{"compound": "amorphous InGaZnO4", "system": "Zn atom (neighbours O at 1.97, 1.97, 1.99 and 1.99 Å; nearest metal Zn at 2.84 Å; 4.66 Å from the defect) at an O vacancy holding one H (charge 0; as H on metal; the missing O was bonded to 1 In, 1 Ga and 2 Zn; nearest metals Ga at 2.0 Å, Zn at 2.2 Å, In at 2.3 Å, Zn at 2.4 Å and In at 3.5 Å)", "method": "DFT-r2SCAN", "remark": "a learned potential made the glass; it may ionize in a larger cell; this form is never the stable one in HSE06", "integrated s spin density within the atom's PAW sphere [electrons]": 0.006, "p-projected spin density integrated over the atomic PAW sphere [electrons]": 0.003, "d component of the site-projected spin magnetisation (PAW sphere) [electrons]": 0.000}